Calculated properties

phonons alone in r2SCAN, at 300 K run on RuNi3Si4 in Pm finished: electron mean free path λ at 300 K (r2SCAN) = 9.1 nm